formula; case; functional; remark; result
a-InGaO (In:Ga = 3:1); Ga atom (bonded to 5 O at 1.88 to 2.03 Å), defect-free, melt-quenched sample 7; HSE06 on r2SCAN geometries; "such values missed their lab check; a learned potential made the glass"; ⁷¹Ga QCC (C_Q) -21.1 MHz
amorphous InGaZnO4; "Ga atom (bonded to 4 O; 3.19 Å from the defect) at an O vacancy (charge +2; the missing O was bonded to 1 In, 1 Ga and 2 Zn; nearest metals Zn at 1.9 Å, Ga at 2.0 Å, Zn at 2.4 Å, In at 2.5 Å and Ga at 3.2 Å)"; DFT-r2SCAN; "such values missed their lab check; a learned potential made the glass"; "⁷¹Ga QCC (C_Q) 10.4 MHz; electric-field-gradient (EFG) asymmetry η 0.84"
non-crystalline In–Ga–Zn oxide with [In]:[Ga]:[Zn] = 3:1:1; Ga atom (bonded to 4 O at 1.80 to 1.92 Å), defect-free, melt-quenched sample 7; DFT-r2SCAN; "such values missed their lab check; a learned potential made the glass"; "⁷¹Ga QCC (C_Q) 24.2 MHz; electric-field-gradient (EFG) asymmetry η 0.19"
non-crystalline In–Ga–Zn oxide with [In]:[Ga]:[Zn] = 3:2:1; "Ga atom (bonded to 4 O; to 5 O without the defect; 2.20 Å from the defect) at an O vacancy holding one H (charge -1; as H on metal; the missing O was bonded to 1 In, 2 Ga and 1 Zn; nearest metals Ga at 1.8 Å, Ga at 2.2 Å, In at 2.5 Å, Ga at 3.0 Å and Zn at 3.2 Å)"; DFT-r2SCAN; "such values missed their lab check; a learned potential made the glass; it may ionize in a larger cell; metals trap two of the electrons, and in HSE06 such forms are almost never as stable as charge +1; includes a lasting rearrangement of the glass"; "⁷¹Ga QCC (C_Q) 24.9 MHz; electric-field-gradient (EFG) asymmetry η 0.68"
amorphous In-Ga oxide (In:Ga = 1:2); Ga atom (bonded to 5 O at 1.84 to 2.02 Å), defect-free, quenched sample 5; HSE06 on r2SCAN geometries; "such values missed their lab check; a learned potential made the glass"; ⁷¹Ga QCC (C_Q) -9.5 MHz
non-crystalline In–Ga–Zn oxide with [In]:[Ga]:[Zn] = 2:3:1; "Ga atom (bonded to 4 O; 3.90 Å from the defect) (the lower in coupling of 2 such) at an O vacancy (charge 0; the missing O was bonded to 1 In and 2 Ga; nearest metals Ga at 1.7 Å, Ga at 1.8 Å, In at 2.6 Å, In at 3.2 Å and Zn at 3.5 Å)"; HSE06 on r2SCAN geometries; "such values missed their lab check; a learned potential made the glass"; ⁷¹Ga QCC (C_Q) -9.1 MHz
a-GaZnO (Ga:Zn = 2:1); "Ga atom (neighbours O at 1.78, 1.87, 1.87 and 1.94 Å; nearest metal Zn at 2.83 Å; 1.91 Å from the defect) at an O vacancy (charge +2; the missing O was bonded to 3 Ga; nearest metals Ga at 1.7 Å, Ga at 1.9 Å, Ga at 2.5 Å, Ga at 3.3 Å and Zn at 3.3 Å)"; DFT-r2SCAN; "such values missed their lab check; a learned potential made the glass; includes a lasting rearrangement of the glass"; "⁷¹Ga QCC (C_Q) 13.3 MHz; electric-field-gradient (EFG) asymmetry η 0.72"
a-InGaO (In:Ga = 2:1); Ga atom (bonded to 4 O at 1.84 to 1.89 Å), defect-free, melt-quenched sample 3; DFT-r2SCAN; "such values missed their lab check; a learned potential made the glass"; "⁷¹Ga QCC (C_Q) -10.0 MHz; electric-field-gradient (EFG) asymmetry η 0.48"